According to PBE+D3(BJ), an ultrathin sheet of ReMo3S5Te3 (Cm) (2 layers) (remark: doubtful) has an electron work function of 4.7 eV.
At the GGA-PBEsol level, the (10-11) surface plane of hexagonal close-packed rhenium (10.5 Å film) shows an electron work function of 5.1 eV. As measured, it has a work function of 5.25 eV ((10-11) face, clean, annealed below 800 K, first of two surface structures; flat facet may raise measured value, probe-hole field emission).
At the WC level, the (10-11) surface plane of hcp yttrium (8.2 Å film) shows an electron work function of 3.2 eV. When Y (hcp, P63/mmc) is measured, the work function is 3.1 eV (polycrystal).
According to GGA-PBE, a film, in (001) orientation, of metallic silver (about 10 Å thick, with Cu for the outermost Ag) has an electron work function of 4.3 eV.
According to GGA-PBEsol, the (010) surface plane of barium zirconium iron phosphide BaZrFe4P4 (C2/m) (3.8 Å film) (remark: doubtful) has an electron work function of 3.5 eV.
According to LDA, the (110) surface plane of molybdenum carbide Mo6C5 (C2/m) (13.2 Å film) has an electron work function of 4.0 eV.
According to PW91, the (001) surface plane of titanium(II) selenide (Pnma) (15.7 Å film) has an electron work function of 4.0 eV.
According to LDA, the (11-20) surface plane of Ni2Y2SiTe (R3m) (4.3 Å film) has an electron work function of 3.2 eV.
According to r²SCAN, an ultrathin sheet of Hf4S3Te3Se2 has an electron work function of 4.9 eV.
At the r²SCAN level, the (10-10) surface plane of C14 Co2Ta (4.1 Å film) shows an electron work function of 4.1 eV.
At the PW91 level, the (100) surface plane of C54 titanium disilicide (Fddd) (4.8 Å film) shows an electron work function of 3.9 eV. Experiment gives TiSi2 (Fddd) a work function of 3.95 eV.
At the GGA-PBEsol level, the (010) surface plane of MnP-type SnPd (7.9 Å film) shows an electron work function of 4.4 eV.
According to GGA-PBEsol, the (11-20) surface plane of intermetallic LaCu2 (P6/mmm) (8.6 Å film) has an electron work function of 3.5 eV.
According to vdW-DF-cx, the (100) surface of Pd4S (P-421c) (5.2 Å film) has an electron work function of 5.2 eV.
At the rev-vdW-DF2 level, the (100) surface plane of intermetallic YScPb (I4/mmm) (6.7 Å film) shows an electron work function of 3.6 eV.
According to GGA-PBE, a film, in (110) orientation, of zirconium(IV) carbide (about 8 Å thick) has an electron work function of 3.5 eV.
At the GGA-PBE level, the (11-20) surface plane of Pd2SeTe (P-6m2) (8.1 Å film) shows an electron work function of 4.9 eV.
At the GGA-PBEsol level, the (110) surface plane of tantalum vanadium carbide Ta2VC3 (I4/mmm) (6.5 Å film) shows an electron work function of 3.7 eV.
At the LDA level, the (110) surface plane of fcc cobalt metal (7.4 Å film) shows an electron work function of 4.8 eV. Measurements on Co (fcc, Fm-3m) find a work function of 5 eV.
At the r²SCAN+SOC level, the (11-20) surface plane of tantalum niobium nitride TaNbN2 (P-6m2) (7.4 Å film) shows an electron work function of 4.0 eV.
At the GGA-PBEsol level, the (110) surface plane of intermetallic ScTaRu2 (Fm-3m) (11.1 Å film) shows an electron work function of 4.3 eV.
At the r²SCAN+rVV10 level, the (10-10) surface plane of hcp iridium (9.5 Å film) shows an electron work function of 5.7 eV. In experiments on Ir (fcc, Fm-3m), the work function is 5.27 eV (298 K).
At the GGA-PBE level, the (010) surface plane of Nb3Ti2CN4 (Immm) (4.3 Å film) shows an electron work function of 3.0 eV.
According to LDA, the (110) surface plane of nickel gallium antimonide Ni3Ga2Sb2 (C2/m) (3.6 Å film) has an electron work function of 4.6 eV.